DFT results

Task: estimate the LAK result for PtPdNi2Si2 (P4mm) (+1.6% uniaxial strain along [001]).
Answer: density of states N(E) averaged over approximately E_F ± 0.2 eV 0.180 states/eV per atom, strain energy E_s 3.032 meV per atom and uniaxial stress (tension positive) 4.019 GPa

Task: estimate the GGA-PBEsol result for Ru2Cu2Co (Immm) (on the lattice of Ru2Rh2Co).
Answer: density of states N(E) averaged over approximately E_F ± 0.2 eV 1.227 states/eV per atom, spin polarization near the Fermi level -12.35 % and maximum spin magnetic moment on a single atom 1.007 Bohr magnetons